Task: estimate the DFT (PBEsol) result for N_{O} in alpha-AlLiO2 (-0.75% biaxial strain in the (0001) plane (cubic {111}), 1 in 14 substituted).
Answer: substitution energy E_sub 5.95 eV

Task: estimate the DFT (PBEsol) result for Ba6O10SiSn (space group No. 121).
Answer: density 6.086 g/cc, average nearest-neighbor distance 2.172 Å, cell parameter a 7.230 Å, c lattice constant 11.80 Å, avg. distance from Si to its 4 NNs 1.661 Å and avg. distance from Sn to its 4 NNs 1.937 Å